First-principles data

monoclinic Sn3GeSi2N8 (space group No. 6) (+3% biaxial strain in (001), no Poisson relaxation) was studied in GGA-PBEsol, where its average nearest-neighbor distance ⟨dNN⟩ equals 1.864 angstrom, its shortest bond length from Sn to its first coordination sphere equals 1.994 angstrom and its longest center-to-vertex distance in the Sn coordination polyhedron equals 2.124 angstrom.

rutile (titanium dioxide) (-0.5% (001) biaxial strain) was studied in GFN1-xTB (tight binding), where its strain energy equals 0.365 meV per atom and its average in-plane stress (tensile positive) equals -1.263 GPa.